Crystal, Space group, Case, experiment, Theory, Remark, Result
1T-tin(IV) selenide, -, -, -, PBE+D3(BJ), -, bulk modulus B_0 34 GPa
Cu₆InBi, "Pmm2, orthorhombic", -, -, PET-OMat-S (machine-learned potential), -, volume per atom 15.3 Å^3/atom
Zr₃Se₅Te, "P3m1, trigonal", -, -, r2SCAN+D3(BJ), doubtful, density of states N(E) averaged over approximately E_F ± 0.2 eV 0.091 states/eV per atom
w-indium(III) nitride, -, -, band gap = 0.7 eV (approximate), B3LYP, -, theoretical smallest direct gap 1.101 eV
LiLaTe₂O₈, "I-4, tetragonal", -, -, DFT (PBE), doubtful: it includes the strain energy of another functional's geometry, formation energy per atom -1.60 eV atom⁻¹
CdMnO2, R3m, -, -, DFT (PBE), not the ground state, density of states N(E) averaged over approximately E_F ± 0.2 eV 0.162 states/eV per atom; mean magnitude of the group velocity on the Fermi surface 2.481 10⁵ m/s; near-E_F spin polarization 66.28 %; largest local spin magnetic moment μ_spin 4.300 Bohr magnetons
TiNbO₄, "I-4m2, tetragonal", -, -, DFT (PBE), -, density of states N(E) averaged over approximately E_F ± 0.2 eV 0.563 states/eV per atom; near-E_F spin polarization 61.07 %; largest local spin magnetic moment μ_spin 0.371 Bohr magnetons
ScYTa₂O₈, "C2, monoclinic", -, -, DFT (PBEsol), -, average nearest-neighbor distance at the 8-coordinate Sc site 2.256 Å
iron, "I4/mmm, tetragonal", -2.4% isotropic strain within the (110) plane, -, PET-OMat-S (machine-learned potential), -, highest phonon frequency at q = 0 for the cell used in the calculation 295.0 cm^-1
WMo₃O₈, "P-6m2, hexagonal", -, -, DFT (PBE), -, harmonic mean of the directional hole effective masses 0.562 m_e
Ag₂Pb₂Ni₃O₆, "P-31m, trigonal", -, -, r2SCAN meta-GGA, -, largest local spin magnetic moment μ_spin 1.290 Bohr magnetons
Ag₂Al₂SeS₃, "C2, monoclinic", -1.5% isotropic strain within the (001) plane, -, DFT-LDA, doubtful: it includes the strain energy of another functional's geometry, strain energy E_s 0.949 meV/atom
silver hydrogen fluoride, "R-3m, rhombohedral", -, -, DFT (PBEsol), -, static dielectric constant ε_0 7.2
iron monoaluminide, "Pm-3m, cubic", "ε_[001] = +2%, uniaxial", -, DFT (PBEsol), -, net magnetic moment μ 0.35 μB per atom
PtTe, "R-3m, rhombohedral", -, -, rev-vdW-DF2, -, density of states N(E) averaged over approximately E_F ± 0.2 eV 0.487 states/eV per atom; mean magnitude of the group velocity on the Fermi surface 7.724 10⁵ m/s
NaLiSe₂, "P3m1, trigonal", -, -, PBE+D3(BJ)-ATM, -, harmonic mean of the directional hole effective masses 0.929 m_e